Simulation summary

crystal  space group  case  functional  result
intermetallic Fe4CoNi11  P4/mmm, tetragonal  -  PBEsol+DMFT  maximum dynamically screened moment of a d shell in the paramagnetic state 2.499 Bohr magnetons; maximum equal-time d-shell moment 2.726 Bohr magnetons
K4MnCl6  Im-3m  neutral Cl vacancy, 44-atom cell  PBEsol+DMFT  maximum dynamically screened moment of a d shell in the paramagnetic state 4.875 Bohr magnetons; maximum equal-time d-shell moment 4.888 Bohr magnetons
rhodium molybdenum oxide (Rh2MoO6)  P4_2/mnm, tetragonal  -  PBEsol+DMFT  maximum dynamically screened moment of a d shell in the paramagnetic state 0.053 Bohr magnetons; maximum equal-time d-shell moment 1.518 Bohr magnetons
intermetallic W3Al8  -  (100)-oriented film, t_film ≈ 13 Å, surface ∥ parent {320}_tet, Ti replacing the outermost Al  PBEsol+DMFT  maximum dynamically screened moment of a d shell in the paramagnetic state 0.374 Bohr magnetons; maximum equal-time d-shell moment 1.648 Bohr magnetons; quasiparticle mass renormalisation 1.115
D022 VAl3  I4/mmm  -  PBEsol+DMFT  maximum dynamically screened moment of a d shell in the paramagnetic state 0.152 Bohr magnetons; maximum equal-time d-shell moment 1.846 Bohr magnetons
intermetallic GdFe2  Fd-3m, cubic  substitutional Al impurity at the Fe site (Al_Fe), site fraction 1/16  PBEsol+DMFT  maximum dynamically screened moment of a d shell in the paramagnetic state 1.253 Bohr magnetons; maximum equal-time d-shell moment 2.133 Bohr magnetons
intermetallic Mn3Fe3Co2Ni4  P4mm, tetragonal  substitutional Pt impurity at the Ni site (Pt_Ni) (site 1 of 4), 25% Pt doping  PBEsol+DMFT  maximum dynamically screened moment of a d shell in the paramagnetic state 2.829 Bohr magnetons; maximum equal-time d-shell moment 3.178 Bohr magnetons
intermetallic HfTi2In  P4/mmm, tetragonal  -  PBEsol+DMFT  maximum dynamically screened moment of a d shell in the paramagnetic state 0.279 Bohr magnetons; maximum equal-time d-shell moment 1.677 Bohr magnetons; quasiparticle mass renormalisation 1.231